Simulation summary

crystal	space group	functional	energy of formation [eV per atom]
SbTe4	C2/m	rev-vdW-DF2	0.00
GaVO4	P2_1/c	r2SCAN meta-GGA	-2.32
YBiO3	R3c	r2SCAN meta-GGA	-2.53
TlCuThTe3	Pnma	HSE06 hybrid DFT	-0.88